Simulation summary

the elementary step (CH$_3$)$_3$CNH$_2$* → CH$_3$C(CH$_2$)(CH$_3$)NH$_2$* + H* on C$_2$H$_5$-covered Ru(0001) with 4.9 preadsorbed C$_2$H$_5$ per nm² (cell cross-section 1.02 nm^2) was studied in r2SCAN+rVV10//rev-vdW-DF2 (remark: the same calculation in rev-vdW-DF2 missed its lab check on clean surfaces' barriers; the layer rearranges into a higher form than its reference, and a lower one may exist; the layer has a lower arrangement that the search missed; the search may have missed a lower arrangement of the layer), where its reaction barrier measured from the adsorbed reactant equals 0.75 eV.

the elementary step HCOOH* → CHOH* + O* on C$_6$H$_6$-covered Mo(321) with 1.2 preadsorbed C$_6$H$_6$ per nm² (cell cross-section 1.67 nm^2) was studied in RPBE//rev-vdW-DF2, where its reaction barrier measured from the adsorbed reactant equals 1.00 eV and its reverse reaction barrier with respect to separately adsorbed products equals 2.11 eV.

Within r2SCAN+rVV10//rev-vdW-DF2, the reaction CHCHNH* → CHCHN* + H* on Ni/Si-terminated NiSi(010) (axes b < a < c) (remark: the same calculation in rev-vdW-DF2 missed its lab check) is found to have a reaction barrier measured from the adsorbed reactant of 1.23 eV.

the reaction Ti(N(CH3)2)2Cl2* → Ti(N(CH3)2)2Cl* + Cl* on Al-terminated γ-TiAl(110) precovered with 7.3 CH3 per nm² (cell cross-section 1.37 nm^2) was studied in rev-vdW-DF2 (remark: this method missed its lab check on clean surfaces' barriers; the surface itself rearranges; the layer rearranges into a lower form than its reference; an adsorbed state may be short-lived; the barrier may be far too high, as the path may not begin at the reactant's lowest pose; counts from the reactant's rearranged layer), where its reaction barrier measured from the adsorbed reactant equals 0.68 eV.